Crystal; Symmetry; Case; Method; Remark; Result
Pd5AgSi; P4/mmm, No. 123; substitutional Ni impurity at the Pd site (NiPd) (12-fold site), 1 of 20 replaced; DFT-r2SCAN; -; electronic density of states near the Fermi level (within about 0.4 eV) 0.603 states/eV per atom
YbRhIn5; P4/mmm, No. 123; -; MGGAC; doubtful; electronic density of states near the Fermi level (within about 0.4 eV) 0.361 states/eV per atom
ordered Cd0.75Hg0.25S; Pm-3m, No. 221; -; WC; -; electronic density of states near the Fermi level (within about 0.4 eV) 0.168 states/eV per atom
Y3Si4; Cmcm, No. 63; substitutional Ge impurity at the Si site (GeSi) (next to 2 Si), 1 of 16 replaced; DFT-r2SCAN; -; electronic density of states near the Fermi level (within about 0.4 eV) 0.336 states/eV per atom
Ga4AlN2P3; R3m, No. 160; substitutional Ge impurity at the Ga site (GeGa) (site 3 of 4), 1 of 12 replaced; r2SCAN+SOC; -; electronic density of states near the Fermi level (within about 0.4 eV) 0.080 states/eV per atom
ordered ZrPdAgIn0.5Al0.5; P-4m2, No. 115; neutral In vacancy (VIn), supercell size: 32 atoms; DFT-r2SCAN; -; electronic density of states near the Fermi level (within about 0.4 eV) 0.469 states/eV per atom
Pd20AgAu3; I4/mmm; -; DFT-r2SCAN; -; "electronic density of states near the Fermi level (within about 0.4 eV) 1.384 states/eV per atom; enthalpy of mixing ΔH_mix from the P4/mmm end members Pd5Au and Pd5Ag -3.339 meV atom⁻¹"
2H-NbSe2; -; substitutional O impurity at the Se site (OSe), 1 of 16 replaced; TM; doubtful: the cells may differ in a second way, such as a distortion that only some of them made, so their differences needn't come from the stated change; electronic density of states near the Fermi level (within about 0.4 eV) 0.692 states/eV per atom
La2Ni4GeP3; P4mm; -; vdW-DF-cx; -; electronic density of states near the Fermi level (within about 0.4 eV) 0.547 states/eV per atom
CaW2B6; Immm, No. 71; substitutional C impurity at the B site (CB) (8-fold site), 1 of 18 replaced; DFT-PBEsol; -; electronic density of states near the Fermi level (within about 0.4 eV) 0.242 states/eV per atom
Sr4Zn; Pm-3m; Ga substituting for Zn, 1 in 8; DFT-HSE06; -; electronic density of states near the Fermi level (within about 0.4 eV) 1.118 states/eV per atom
Np2Pd2In; P4/mbm, No. 127; -; DFT-HSE06; "not the ground state; doubtful: the cells may be in different spin or electronic states, so their differences needn't come from the stated change"; "electronic density of states near the Fermi level (within about 0.4 eV) 0.510 states/eV per atom; spin polarization ratio near the Fermi energy 12.53 %"
CaCu4In; F-43m, No. 216; neutral Ca vacancy (VCa), supercell size: 24 atoms; DFT-HSE06; -; electronic density of states near the Fermi level (within about 0.4 eV) 0.376 states/eV per atom
ordered Sn0.25Ge0.75; R3m, No. 160; neutral Sn vacancy (VSn) (site 2 of 2), supercell size: 32 atoms; DFT-HSE06; -; electronic density of states near the Fermi level (within about 0.4 eV) 0.172 states/eV per atom
Hf3Ni2Ge4; C2/m, No. 12; -; r2SCAN+rVV10; -; electronic density of states near the Fermi level (within about 0.4 eV) 0.411 states/eV per atom
LuB2C; Pbam; -; DFT-HSE06; -; electronic density of states near the Fermi level (within about 0.4 eV) 0.143 states/eV per atom
Cu8Sb; I4/mmm, No. 139; neutral B interstitial defect (B_i), supercell size: 27 atoms; DFT (LDA); -; electronic density of states near the Fermi level (within about 0.4 eV) 0.296 states/eV per atom
Ta2NbCN2; P3m1, No. 156; substitutional B impurity at the N site (BN) (next to 6 Ta), 1 of 8 replaced; DFT-HSE06; -; electronic density of states near the Fermi level (within about 0.4 eV) 0.406 states/eV per atom
ordered Zr0.5Ti0.5TaN2; Pmm2, No. 25; neutral Ta-on-Ti antisite defect (TaTi), supercell size: 32 atoms; DFT-HSE06; -; electronic density of states near the Fermi level (within about 0.4 eV) 0.270 states/eV per atom
WInO4; P2_1/c, No. 14; -; r2SCAN+D3(BJ)-ATM; -; electronic density of states near the Fermi level (within about 0.4 eV) 0.391 states/eV per atom
Ca6IrAg5; C2/m, No. 12; substitutional Pt impurity at the Ag site (PtAg) (next to 8 Ca), 1 of 15 replaced; DFT-HSE06; -; electronic density of states near the Fermi level (within about 0.4 eV) 0.421 states/eV per atom
ordered Ta0.5Nb0.5Rh3Co3Al; Imm2, No. 44; -; r2SCAN+rVV10; -; "electronic density of states near the Fermi level (within about 0.4 eV) 0.952 states/eV per atom; enthalpy of mixing ΔH_mix from the Amm2 end members TaRh3Co3Al and NbRh3Co3Al 0.066 meV atom⁻¹"
Ni3Au2In2; R-3m, No. 166; substitutional Ga impurity at the In site (GaIn), 25% Ga-doped; DFT-r2SCAN; -; electronic density of states near the Fermi level (within about 0.4 eV) 0.557 states/eV per atom
Y4PtAu3; Pmm2; Cu substituting for Au (site 1 of 3), 1 in 12; DFT-PBEsol; -; electronic density of states near the Fermi level (within about 0.4 eV) 0.667 states/eV per atom